Simulation summary

Zr3Mn8Al (space group P3m1, no. 156) by r2SCAN → stiffness coefficient c11 171 GPa, stiffness coefficient c12 28.1 GPa, stiffness coefficient c13 28.2 GPa, stiffness coefficient c33 186 GPa, stiffness coefficient c44 58.2 GPa, stiffness coefficient c14 1.6 GPa
Nb4SnC2Sb (space group P-6m2, no. 187) by r2SCAN → real permittivity ε′ at 633 nm -3.0, imaginary part of the dielectric function at 633 nm 20
indium antimonate (space group Cmmm, no. 65) by r2SCAN → stiffness coefficient c44 64.9 GPa, stiffness coefficient c55 113 GPa, stiffness coefficient c66 31.9 GPa
CeYBr5 (space group P21/m, no. 11) by HSE06 → computed direct gap E_g^dir 1.10 eV
KSr2PuO5 (space group Immm, no. 71) by r2SCAN → electron m* (∥ c) 24 mₑ
Li7Cu2N3 (space group R-3m, no. 166) by r2SCAN+SOC → magnitude of the valence-band spin splitting 0.00 meV, valence-band spin-splitting constant 0.00 eV Å, SOC-induced conduction-band spin splitting 0.00 meV, conduction band spin splitting parameter α_c 0.00 eV Å
Y5NiAu4 (space group P4/mmm, no. 123) by r2SCAN → modulus of rigidity 32.8 GPa, elastic modulus (E) 88.0 GPa, Poisson's ratio (μ) 0.34, density ρ 9.62 g/cm^3, bulk modulus of elasticity 93.6 GPa, A^U 0.02
Lu2Ti2O7 (space group P21) by r2SCAN → effective mass of holes at 19° to the ab-plane normal 2.3 mₑ, hole eff. mass (b direction) 5.9 mₑ, hole eff. mass (19° from a) 16 mₑ